First-principles data

r2SCAN+rVV10 run on α-cristobalite SiO₂(101) with 4.9 Q³ silanols/nm², Sb atom (in ClSb; bonded to Cl, and to O of the surface) of the adsorbed product of the step O-SbCl2* + H → O-SbCl* + HCl (earlier: SbCl3 binds at O-H and loses Cl as HCl), at a coverage of 0.61/nm² (remark: the product may have lower forms) finished: bond length d(Sb-Cl) = 2.41 Å, interatomic distance of the Sb-O bond (adsorbate to substrate) = 1.94 Å, height above the topmost non-hydrogen atom of the adsorbate-free surface = 1.3 Å